Computed values

Compound	System	Functional	Remark	Bond dissociation energy at 0 K [eV]
cleavage of the MoH–Cl bond in gas-phase MoHCl	-	ωB97M-V//ωB97X-D3(BJ)	not checked against measurements	3.96
cleavage of the InBr2–Br bond in gas-phase InBr3	-	PBE0-D3(BJ)//ωB97X-D3(BJ)	not checked against measurements	3.10
gas-phase dissociation MoMe(CO)3 → Mo(CO)3 + CH3	-	PBE0-D3(BJ)//ωB97X-D3(BJ)	not checked against measurements	1.66
unimolecular gas-phase decomposition of AuCl(N2) to AuCl + N2	-	ωB97M-V//ωB97X-D3(BJ)	not checked against measurements	1.10
gas-phase dissociation WCl5(NCMe) → WCl4(NCMe) + Cl	NCMe: acetonitrile	ωB97M-V//ωB97X-D3(BJ)	not checked against measurements	2.45
gas-phase dissociation SiMe2(NMe2)2 → SiMe(NMe2)2 + CH3	-	PBE0-D3(BJ)//ωB97X-D3(BJ)	not checked against measurements	3.77
gas-phase dissociation AlBr3(py) → AlBr3 + pyridine	py: pyridine	PBE0-D3(BJ)//ωB97X-D3(BJ)	not checked against measurements	1.73
cleavage of the Sn(GeH3)Cl2–Cl bond in gas-phase Sn(GeH3)Cl3	-	ωB97M-V//ωB97X-D3(BJ)	not checked against measurements	3.69
unimolecular gas-phase decomposition of SnF4(C2H4) to SnF4 + C2H4	-	r²SCAN-D4//ωB97X-D3(BJ)	not checked against measurements	0.42
gas-phase dissociation GaMe2Et → GaMe2 + C2H5	-	PBE0-D3(BJ)//ωB97X-D3(BJ)	not checked against measurements	2.88
the gas-phase dissociation BMeCl → BCl + CH3	-	B2GP-PLYP-D3(BJ)//ωB97X-D3(BJ)	not checked against measurements	2.82
the gas-phase dissociation HfCpCl3 → HfCl3 + Cp	-	ωB97M-V//ωB97X-D3(BJ)	not checked against measurements	4.55
the gas-phase dissociation SnMe2(OMe)2 → SnMe2(OMe) + OCH3	-	r²SCAN-D4//ωB97X-D3(BJ)	not checked against measurements	3.18
gas-phase dissociation SbH2(NHMe) → SbH2 + NHMe	-	B2GP-PLYP-D3(BJ)//ωB97X-D3(BJ)	not checked against measurements	2.30
the gas-phase dissociation HNO3 → NO3 + H	parent molecule: nitric acid	r²SCAN-D4//ωB97X-D3(BJ)	not checked against measurements	3.98
the gas-phase dissociation [LiCl]2 → LiCl + LiCl	-	CCSD(T)//ωB97X-D3(BJ)	not checked against measurements	2.17